DFT results

[rev-vdW-DF2] Zn(iPr-amd)(C2H5) adsorbed on Cu(111), iPr-amd: N,N'-diisopropylacetamidinate (remark: some starts fell apart, so it may be short-lived): minimum adsorbate–surface Zn–Cu distance = 2.56 Å, minimum adsorbate–surface N–Cu distance = 2.10 Å, Zn–C bond length in the adsorbate = 2.01 Å, r_max(C–C), adsorbate-internal bonds = 1.53 Å, Zn–N bond length in the adsorbate = 2.10 Å, d_max(C-N) within the adsorbate = 1.50 Å